Computed values

Ga-Zn-O in the amorphous phase (Ga:Zn at. ratio 5:1), Zn atom (bonded to 4 O; to 5 O without the defect; 3.56 Å from the defect) at an O vacancy holding one H (charge -1; as H on metal; the missing O was bonded to 3 Ga; nearest metals Ga at 1.8 Å, Ga at 1.8 Å, Ga at 1.9 Å, Zn at 3.6 Å and Ga at 3.6 Å) by r2SCAN meta-GGA (remark: not checked against measurements; a learned potential made the glass; metals trap two of the electrons; without the cell's charged background, about 0.2 eV higher per unit of positive charge; with the core hole its sign may differ) → Zn 1s binding energy shift in the initial-state approximation, relative to the Zn mean in the pristine film 0.09 eV, change in the atom's initial-state Zn 1s binding energy on introducing the defect -0.09 eV
amorphous In-Ga-Zn-O (In:Ga:Zn = 1:3:6), Zn atom (neighbours O at 1.96, 1.98, 1.98 and 2.09 Å; nearest metal Zn at 2.71 Å; 2.54 Å from the defect) at an O vacancy (charge +2; the missing O was bonded to 2 Ga and 2 Zn; nearest metals Zn at 2.1 Å, Ga at 2.5 Å, Zn at 2.5 Å, Ga at 3.3 Å and Ga at 3.3 Å) by r2SCAN meta-GGA (remark: not checked against measurements; a learned potential made the glass; includes a lasting rearrangement of the glass; without the cell's charged background, about 0.2 eV higher per unit of positive charge; with the core hole its sign may differ) → Zn 1s binding energy shift in the initial-state approximation, relative to the Zn mean in the pristine film 0.75 eV, change in the atom's initial-state Zn 1s binding energy on introducing the defect 0.78 eV
Ga-Zn-O in the amorphous phase (Ga:Zn at. ratio 2:1), Zn atom (bonded to 5 O; 3.23 Å from the defect) at interstitial H (charge -1; as H on metal; nearest metals Ga at 1.6 Å, Zn at 2.5 Å, Zn at 3.0 Å, Zn at 3.1 Å and Zn at 3.2 Å) by r2SCAN meta-GGA (remark: not checked against measurements; a learned potential made the glass; usually not the lowest form at this charge; without the cell's charged background, about 0.2 eV higher per unit of positive charge; with the core hole its sign may differ) → Zn 1s binding energy shift in the initial-state approximation, relative to the Zn mean in the pristine film -0.09 eV, change in the atom's initial-state Zn 1s binding energy on introducing the defect 0.04 eV
In-Zn-O in the amorphous phase (In:Zn at. ratio 1:3), Zn atom (bonded to 4 O; 3.39 Å from the defect) at an O vacancy holding one H (charge -1; as H on metal; the missing O was bonded to 2 In and 1 Zn; nearest metals Zn at 1.9 Å, In at 2.1 Å, In at 2.2 Å, Zn at 2.6 Å and Zn at 2.9 Å) by r2SCAN meta-GGA (remark: not checked against measurements; a learned potential made the glass; it may ionize in a larger cell; metals trap two of the electrons, and in HSE06 such forms are almost never as stable as charge +1; without the cell's charged background, about 0.2 eV higher per unit of positive charge; with the core hole its sign may differ) → Zn 1s binding energy shift in the initial-state approximation, relative to the Zn mean in the pristine film 0.15 eV, change in the atom's initial-state Zn 1s binding energy on introducing the defect 0.05 eV
amorphous In-Ga-Zn oxide (In:Ga:Zn = 2:3:1), Zn atom (bonded to 4 O; to 5 O without the defect; 2.21 Å from the defect) at an O vacancy (charge 0; the missing O was bonded to 2 Ga and 1 Zn; nearest metals Ga at 0.9 Å, Ga at 2.0 Å, Zn at 2.2 Å, Zn at 2.9 Å and Ga at 3.2 Å) by r2SCAN meta-GGA (remark: not checked against measurements; a learned potential made the glass; includes a lasting rearrangement of the glass; with the core hole its sign may differ) → Zn 1s binding energy shift in the initial-state approximation, relative to the Zn mean in the pristine film 0.43 eV, change in the atom's initial-state Zn 1s binding energy on introducing the defect 0.38 eV
amorphous InGaZnO4 (cooled at 270 K/ps), Zn atom (bonded to 4 O; 3.75 Å from the defect) at interstitial H (charge -1; as a hydroxyl; nearest metals Zn at 2.3 Å, Zn at 2.4 Å, In at 3.0 Å, Ga at 3.0 Å and In at 3.0 Å) by r2SCAN meta-GGA (remark: not checked against measurements; a learned potential made the glass; metals trap two of the electrons, and in HSE06 such forms are almost never as stable as charge +1; without the cell's charged background, about 0.2 eV higher per unit of positive charge; with the core hole its sign may differ) → Zn 1s binding energy shift in the initial-state approximation, relative to the Zn mean in the pristine film -0.11 eV, change in the atom's initial-state Zn 1s binding energy on introducing the defect -0.11 eV
In-Zn-O in the amorphous phase (In:Zn at. ratio 1:5), Zn atom (bonded to 4 O; 2.33 Å from the defect) at an O vacancy (charge +2; the missing O was bonded to 4 Zn; nearest metals Zn at 2.2 Å, Zn at 2.2 Å, Zn at 2.3 Å, Zn at 2.6 Å and In at 2.9 Å) by r2SCAN meta-GGA (remark: not checked against measurements; a learned potential made the glass; without the cell's charged background, about 0.2 eV higher per unit of positive charge; with the core hole its sign may differ) → Zn 1s binding energy shift in the initial-state approximation, relative to the Zn mean in the pristine film -0.09 eV, change in the atom's initial-state Zn 1s binding energy on introducing the defect 0.02 eV
Ga-Zn-O in the amorphous phase (Ga:Zn at. ratio 1:1), Zn atom (bonded to 4 O; 3.66 Å from the defect) at an O vacancy (charge 0; the missing O was bonded to 2 Ga and 1 Zn; nearest metals Ga at 1.2 Å, Ga at 1.6 Å, Zn at 2.1 Å, Zn at 2.8 Å and Ga at 3.2 Å) by r2SCAN meta-GGA (remark: not checked against measurements; a learned potential made the glass; with the core hole its sign may differ) → Zn 1s binding energy shift in the initial-state approximation, relative to the Zn mean in the pristine film -0.03 eV, change in the atom's initial-state Zn 1s binding energy on introducing the defect 0.00 eV
amorphous In-Ga-Zn oxide (In:Ga:Zn = 1:3:2), Zn atom (bonded to 3 O and 1 H; to 4 O without the defect; 1.75 Å from the defect) at an O vacancy holding two H (charge 0; as two H on metals; the missing O was bonded to 1 Ga and 3 Zn; nearest metals Zn at 1.7 Å, Zn at 2.0 Å, Ga at 2.3 Å, Zn at 2.9 Å and Ga at 3.2 Å) by r2SCAN meta-GGA (remark: not checked against measurements; a learned potential made the glass; with the core hole its sign may differ) → Zn 1s binding energy shift in the initial-state approximation, relative to the Zn mean in the pristine film 0.22 eV, change in the atom's initial-state Zn 1s binding energy on introducing the defect 0.24 eV
In-Zn-O in the amorphous phase (In:Zn at. ratio 2:1), Zn atom (neighbours O at 1.92, 1.96, 2.00, 2.17 and 2.43 Å; nearest metal Zn at 2.92 Å; 2.42 Å from the defect) at interstitial H (charge +1; as a hydroxyl; nearest metals Zn at 2.4 Å, Zn at 2.5 Å, In at 2.6 Å, Zn at 2.6 Å and Zn at 3.0 Å) by r2SCAN meta-GGA (remark: not checked against measurements; a learned potential made the glass; without the cell's charged background, about 0.2 eV higher per unit of positive charge; with the core hole its sign may differ) → Zn 1s binding energy shift in the initial-state approximation, relative to the Zn mean in the pristine film 0.19 eV, change in the atom's initial-state Zn 1s binding energy on introducing the defect 0.22 eV
amorphous In-Ga-Zn-O (In:Ga:Zn = 5:1:6), Zn atom (bonded to 4 O; 2.74 Å from the defect) at interstitial H (charge -1; as H on metal; nearest metals In at 1.8 Å, Ga at 2.2 Å, Zn at 2.6 Å, Zn at 2.7 Å and Ga at 2.9 Å) by r2SCAN meta-GGA (remark: not checked against measurements; a learned potential made the glass; usually not the lowest form at this charge; without the cell's charged background, about 0.2 eV higher per unit of positive charge; with the core hole its sign may differ) → Zn 1s binding energy shift in the initial-state approximation, relative to the Zn mean in the pristine film 0.24 eV, change in the atom's initial-state Zn 1s binding energy on introducing the defect 0.05 eV
amorphous In-Ga-Zn oxide (In:Ga:Zn = 1:1:4), Zn atom (bonded to 4 O; to 5 O without the defect; 2.44 Å from the defect) at an O vacancy with one H 3.6 Å away (charge -1; as H on metal; the missing O was bonded to 2 In and 2 Zn; the metals nearest to the vacant site are In at 1.8 Å, In at 2.1 Å, Zn at 2.3 Å, Zn at 2.4 Å and In at 3.5 Å) by r2SCAN meta-GGA (remark: not checked against measurements; a learned potential made the glass; it may ionize in a larger cell; metals trap two of the electrons, and in HSE06 such forms are almost never as stable as charge +1; without the cell's charged background, about 0.2 eV higher per unit of positive charge; with the core hole its sign may differ) → Zn 1s binding energy shift in the initial-state approximation, relative to the Zn mean in the pristine film -0.11 eV, change in the atom's initial-state Zn 1s binding energy on introducing the defect 0.46 eV
In-Zn-O in the amorphous phase (In:Zn at. ratio 1:2), Zn atom (bonded to 4 O; 3.40 Å from the defect) at an O vacancy holding one H (charge -1; as H on metal; the missing O was bonded to 3 Zn; nearest metals Zn at 1.7 Å, Zn at 1.7 Å, Zn at 2.8 Å, Zn at 3.1 Å and In at 3.1 Å) by r2SCAN meta-GGA (remark: not checked against measurements; a learned potential made the glass; it may ionize in a larger cell; metals trap two of the electrons, and in HSE06 such forms are almost never as stable as charge +1; includes a lasting rearrangement of the glass; without the cell's charged background, about 0.2 eV higher per unit of positive charge; with the core hole its sign may differ) → Zn 1s binding energy shift in the initial-state approximation, relative to the Zn mean in the pristine film -0.07 eV, change in the atom's initial-state Zn 1s binding energy on introducing the defect -0.10 eV
amorphous In-Ga-Zn oxide (In:Ga:Zn = 1:1:2), Zn atom (bonded to 4 O; 3.31 Å from the defect) at an O vacancy with one H 4.8 Å away (charge -1; as H on metal; the missing O was bonded to 1 In and 2 Zn; the metals nearest to the vacant site are In at 1.4 Å, Zn at 2.0 Å, Zn at 2.5 Å, Zn at 3.1 Å and Zn at 3.3 Å) by r2SCAN meta-GGA (remark: not checked against measurements; a learned potential made the glass; metals trap two of the electrons, and in HSE06 such forms are almost never as stable as charge +1; without the cell's charged background, about 0.2 eV higher per unit of positive charge; with the core hole its sign may differ) → Zn 1s binding energy shift in the initial-state approximation, relative to the Zn mean in the pristine film 0.23 eV, change in the atom's initial-state Zn 1s binding energy on introducing the defect 0.03 eV
amorphous In-Ga-Zn-O (In:Ga:Zn = 2:1:3), Zn atom (bonded to 4 O; to 5 O without the defect; 3.76 Å from the defect) at interstitial H (charge -1; as H on metal; nearest metals Zn at 1.6 Å, Zn at 1.7 Å, Zn at 2.8 Å, Zn at 2.8 Å and Ga at 3.0 Å) by r2SCAN meta-GGA (remark: not checked against measurements; a learned potential made the glass; usually not the lowest form at this charge; without the cell's charged background, about 0.2 eV higher per unit of positive charge; with the core hole its sign may differ) → Zn 1s binding energy shift in the initial-state approximation, relative to the Zn mean in the pristine film 0.43 eV, change in the atom's initial-state Zn 1s binding energy on introducing the defect -0.30 eV
amorphous Ga-Zn oxide (Ga:Zn = 1:2), Zn atom (bonded to 4 O; 3.62 Å from the defect) at an O vacancy holding one H (charge +1; as H on metal; the missing O was bonded to 2 Ga and 1 Zn; nearest metals Zn at 1.9 Å, Ga at 2.0 Å, Ga at 2.4 Å, Zn at 3.2 Å and Ga at 3.3 Å) by r2SCAN meta-GGA (remark: not checked against measurements; a learned potential made the glass; without the cell's charged background, about 0.2 eV higher per unit of positive charge; with the core hole its sign may differ) → Zn 1s binding energy shift in the initial-state approximation, relative to the Zn mean in the pristine film -0.04 eV, change in the atom's initial-state Zn 1s binding energy on introducing the defect -0.06 eV